Computed values

Within LAK on r2SCAN geometries, heavily silicon-doped GaN (P63mc, 2.78% of the gallium replaced, 1.2×10²¹ dopant atoms/cm³) (neutral dopants in a periodic supercell, undoped r2SCAN lattice parameters, without SOC) (remark: the same calculation in HSE06 missed its lab check) is found to have a computed change in the band gap on doping (between the host-like band edges) of -0.024 eV.
Within HSE06 on r2SCAN geometries, Si3Ge (P-4m2) with Bi on 4.17% of the Si sites (1.5×10²¹ cm⁻³) (ordered alloy, periodic array of neutral dopants, site beside 2 Si and 2 Ge, at the undoped r2SCAN lattice, site symmetry mm2, no spin-orbit coupling) (remark: this method missed its lab check; another form is close in energy, and other methods may prefer it) is found to have a computed change in the band gap on doping (between the host-like band edges) of -0.066 eV.
GaAs (F-43m) with a substitutional tin concentration of 1.4×10²¹ cm⁻³ (6.25% of the gallium sublattice) (neutral dopants in a periodic supercell, undoped r2SCAN lattice parameters, without SOC) was studied in TASK on r2SCAN geometries (remark: the same calculation in HSE06 missed its lab check), where its computed change in the band gap on doping (between the host-like band edges) equals -0.093 eV.
heavily doped GaAs (F-43m) with 3.7% substitution of Ga by Cd ([Cd] = 8.1×10²⁰ cm⁻³) (neutral dopants in a periodic supercell, undoped r2SCAN lattice parameters, without SOC) was studied in HSE06 on r2SCAN geometries (remark: this method missed its lab check), where its computed change in the band gap on doping (between the host-like band edges) equals -0.126 eV.
SnO2 (P42/mnm) with Zr on 6.25% of the Sn sites (1.7×10²¹ cm⁻³) (periodic array of neutral dopants, at the undoped r2SCAN lattice, no spin-orbit coupling) was studied in LAK on r2SCAN geometries (remark: the same calculation in HSE06 missed its lab check), where its computed change in the band gap on doping (between the host-like band edges) equals 0.271 eV.
SnO2 (P42/mnm) with Hf on 4.17% of the Sn sites (1.1×10²¹ cm⁻³) (periodic array of neutral dopants, at the undoped r2SCAN lattice, no spin-orbit coupling) was studied in r²SCAN (remark: the same calculation in HSE06 missed its lab check), where its computed change in the band gap on doping (between the host-like band edges) equals 0.158 eV.
oxygen-doped P6₃mc GaN with 2.08% substitution on the nitrogen sublattice (9.2×10²⁰ dopant atoms/cm³) (neutral dopants in a periodic supercell, undoped r2SCAN lattice parameters, without SOC) was studied in r²SCAN (remark: the same calculation in HSE06 missed its lab check), where its computed change in the band gap on doping (between the host-like band edges) equals -0.092 eV.
thallium-doped germanium (Fd-3m) with a substitutional dopant concentration of 3.4×10²⁰ cm⁻³ (0.781 at.%) (neutral dopants on a regular lattice, r2SCAN cell of the dopant-free crystal, SOC off, L valley used for the CBM) was studied in LAK on r2SCAN geometries (remark: the same calculation in HSE06 missed its lab check), where its computed change in the band gap on doping (between the host-like band edges) equals -0.097 eV.
heavily doped SiGe (F-43m) with 1.56% substitution of Ge by Al ([Al] = 3.7×10²⁰ cm⁻³) (neutral dopants arranged periodically in an ordered alloy, fixed undoped r2SCAN cell, without spin-orbit interaction) was studied in TASK on r2SCAN geometries (remark: the same calculation in HSE06 missed its lab check), where its computed change in the band gap on doping (between the host-like band edges) equals -0.041 eV.
InAs (F-43m) with a substitutional carbon concentration of 1.1×10²¹ cm⁻³ (6.25% of the arsenic sublattice) (periodic dopant array, charge state q = 0, cell fixed to the undoped r2SCAN+rVV10 lattice, no SOC) was studied in r²SCAN (remark: the same calculation in HSE06 missed its lab check; the doped cell's gap is inverted), where its computed change in the band gap on doping (between the host-like band edges) equals -0.152 eV.
heavily niobium-doped ZnO (P63mc, 2.78% of the zinc replaced, 1.2×10²¹ dopant atoms/cm³) (periodic array of neutral dopants, at the undoped r2SCAN lattice, site symmetry m, no spin-orbit coupling) was studied in TASK on r2SCAN geometries (remark: the same calculation in HSE06 missed its lab check; another form is close in energy, and other methods may prefer it), where its computed change in the band gap on doping (between the host-like band edges) equals -0.013 eV.
Within HSE06 on r2SCAN geometries, heavily doped SiGe (F-43m) with 3.7% substitution of Si by In ([In] = 8.7×10²⁰ cm⁻³) (neutral dopants arranged periodically in an ordered alloy, fixed undoped r2SCAN cell, without spin-orbit interaction) (remark: this method missed its lab check) is found to have a computed change in the band gap on doping (between the host-like band edges) of -0.238 eV.
Zr-doped InGaZnO₄ (R3m, 11.1% of Zn sites substituted, 1.4×10²¹ cm⁻³) (Ga and Zn on separate crystal planes, periodically arranged neutral dopants, cell fixed to the undoped r2SCAN one, spin-orbit interaction omitted) was studied in r²SCAN (remark: the same calculation in HSE06 missed its lab check), where its computed change in the band gap on doping (between the host-like band edges) equals 0.149 eV.
2H-MoS2 (P63/mmc) with As on 2.08% of the S sites (7.7×10²⁰ cm⁻³) (bulk layered crystal, periodic array of neutral dopants, at the undoped r2SCAN+rVV10 lattice, no spin-orbit coupling) was studied in LAK on r2SCAN+rVV10 geometries (remark: the same calculation in HSE06 missed its lab check), where its computed change in the band gap on doping (between the host-like band edges) equals -0.064 eV.
Te-doped Si₃Ge (P-4m2, 6.25% of Ge sites substituted, 7.5×10²⁰ cm⁻³) (neutral dopants arranged periodically in an ordered alloy, fixed undoped r2SCAN cell, without spin-orbit interaction) was studied in TASK on r2SCAN geometries (remark: the same calculation in HSE06 missed its lab check), where its computed change in the band gap on doping (between the host-like band edges) equals -0.295 eV.
aluminum-doped silicon (Fd-3m) with a substitutional dopant concentration of 2.3×10²⁰ cm⁻³ (0.463 at.%) (neutral dopants in a periodic supercell, undoped r2SCAN lattice parameters, without SOC) was studied in r²SCAN (remark: the same calculation in HSE06 missed its lab check), where its computed change in the band gap on doping (between the host-like band edges) equals -0.033 eV.
Within TASK on r2SCAN geometries, Mg-substituted R3m InGaZnO₄ (Zn-site fraction 6.25%, dopant density 7.7×10²⁰ cm⁻³) (Ga and Zn on separate crystal planes, periodically arranged neutral dopants, cell fixed to the undoped r2SCAN one, spin-orbit interaction omitted) (remark: the same calculation in HSE06 missed its lab check) is found to have a computed change in the band gap on doping (between the host-like band edges) of 0.060 eV.
Within r²SCAN, β-phase Ga₂O₃ (C2/m) doped on Ga sites to Ta/(Ta + Ga) = 1.67 at.% (6.3×10²⁰ Ta atoms/cm³) (charge-neutral periodic doping, site bonded to 6 oxygen atoms, cell fixed to the undoped r2SCAN lattice, no spin-orbit interaction) (remark: the same calculation in HSE06 missed its lab check) is found to have a computed change in the band gap on doping (between the host-like band edges) of 0.031 eV.
Within LAK on r2SCAN geometries, SiGe (F-43m) with a substitutional tin concentration of 1.5×10²¹ cm⁻³ (6.25% of the germanium sublattice) (neutral dopants arranged periodically in an ordered alloy, fixed undoped r2SCAN cell, without spin-orbit interaction) (remark: the same calculation in HSE06 missed its lab check) is found to have a computed change in the band gap on doping (between the host-like band edges) of -0.043 eV.
β-phase Ga₂O₃ (C2/m) doped on Ga sites to Al/(Al + Ga) = 2.5 at.% (9.5×10²⁰ Al atoms/cm³) (charge-neutral periodic doping, site bonded to 6 oxygen atoms, cell fixed to the undoped r2SCAN lattice, dopant site symmetry m, no spin-orbit interaction) was studied in HSE06 on r2SCAN geometries (remark: this method missed its lab check; another form is close in energy, and other methods may prefer it), where its computed change in the band gap on doping (between the host-like band edges) equals 0.014 eV.
Sn-doped InGaZnO₄ (R3m, 11.1% of In sites substituted, 1.4×10²¹ cm⁻³) (Ga and Zn on separate crystal planes, periodically arranged neutral dopants, cell fixed to the undoped r2SCAN one, spin-orbit interaction omitted) was studied in r²SCAN (remark: the same calculation in HSE06 missed its lab check), where its computed change in the band gap on doping (between the host-like band edges) equals -0.142 eV.
Within LAK on r2SCAN geometries, Ti-doped InGaZnO₄ (R3m, 25% of Ga sites substituted, 3.1×10²¹ cm⁻³) (Ga and Zn on separate crystal planes, periodically arranged neutral dopants, cell fixed to the undoped r2SCAN one, spin-orbit interaction omitted) (remark: the same calculation in HSE06 missed its lab check; dopant states pin the Fermi level, so the carrier count is an estimate) is found to have a computed change in the band gap on doping (between the host-like band edges) of 0.320 eV.
heavily doped InAs (F-43m) with 1.56% substitution of In by Sn ([Sn] = 2.8×10²⁰ cm⁻³) (periodic dopant array, charge state q = 0, cell fixed to the undoped r2SCAN+rVV10 lattice, no SOC) was studied in LAK on r2SCAN geometries (remark: the same calculation in HSE06 missed its lab check), where its computed change in the band gap on doping (between the host-like band edges) equals -0.038 eV.
Within LAK on r2SCAN geometries, bulk SnO₂ (P42/mnm) in which Cl substitutes for 3.12 mol% of the O (dopant density 1.7×10²¹ cm⁻³) (periodic doping, neutral dopants in a C2v configuration, cell held at the pristine r2SCAN size and shape, no spin-orbit interaction) (remark: the same calculation in HSE06 missed its lab check; another form is close in energy, and other methods may prefer it) is found to have a computed change in the band gap on doping (between the host-like band edges) of 0.009 eV.